Simulation summary

With HSEsol, we obtain for BaNi2Ga2(100) surface (space group I4/mmm, No. 139) (10.4 Å thin film) a calculated Eg of 0.00 eV.
With HISS, we obtain for Mg2Sc3Pd4(10-10) surface (space group P-3m1, No. 164) (7.9 Å thin film) a calculated Eg of 0.00 eV.
With DFT-HSE06, we obtain for SrO2 (space group Pnma) a calculated Eg of 4.36 eV.
With PBEsol+DMFT, we obtain for a nanosheet of Ti2ZrMoSe8 (space group C2/m, No. 12) (1-layer-thick film) a calculated Eg of 0.00 eV.
With DFT-HSE06, we obtain for TiRhPtAu(100) surface (space group I-4m2, No. 119) (11.9 Å thin film) a calculated Eg of 0.00 eV.
Calculations on KNOF2(100) surface (space group Pnma, No. 62) (3.4 Å thin film) with DFT-PBEsol yield a calculated Eg of 3.88 eV.
With DFT-HSE06, we obtain for H2PbAlO2F3 (space group P-1, No. 2) a calculated Eg of 5.88 eV.
With DFT-PBEsol, we obtain for Mg2Pb3GeSn2Se8 (space group C2/m, No. 12) a calculated Eg of 0.00 eV.